r²SCAN gives BiScO₃ in C2/m a hole effective mass at 3 degrees from the crystallographic c direction of 1.5 mₑ, a b-axis hole mass m_h,b of 1.8 mₑ and a hole mass 3° off the bc-plane normal of 11 mₑ.

r²SCAN predicts that Li₂MgGeO₄ in Pmn2₁ has a hole mass along the a-axis of 2.5 mₑ, a c-axis hole effective mass of 5.2 mₑ and a b-axis hole mass m_h,b of 24 mₑ.

r²SCAN+rVV10 predicts that Ba2(ClO2)4·7H2O in C2/c has a c-axis hole effective mass of 2.4 mₑ and a b-axis hole mass m_h,b of 3.2 mₑ.

r²SCAN+U gives Mg₂VO₃ in Immm a hole mass along the a-axis of 5.5 mₑ, a b-axis hole mass m_h,b of 6.7 mₑ and a c-axis hole effective mass of 13 mₑ.

r²SCAN+U predicts that SrFeF₄ in C2/c has a hole effective mass at 2 degrees from the crystallographic c direction of 16 mₑ.

r²SCAN gives Y₂(CN₂)₃ in C2/m a m_h* (2° from c*) of 0.81 mₑ, a b-axis hole mass m_h,b of 3.4 mₑ and a m_h* (2° from a) of 18 mₑ.

r²SCAN gives ordered Sr₀.₅Ca₀.₅F₂ in P4/mmm a hole effective mass in the ab plane of 2.7 mₑ and a c-axis hole effective mass of 4.2 mₑ.

r²SCAN+U gives Ni2CrTi3(PO4)6 in R3 a c-axis hole effective mass of 38 mₑ.